Computed values

* MnFe3Au8Zn4 (Pm-3m): MS2 (remark: doubtful: it includes the strain energy of another functional's geometry) ΔE_mix vs. Fm-3m MnAu2Zn and Fm-3m FeAu2Zn -3.674 meV/atom